Computed values

Compound	Symmetry	System	Method	Remark	Surface energy [J/m2]
MnFeGa(1 1 0)	I4mm	slab thickness = 7.3 Å	DFT-r2SCAN	doubtful	1.45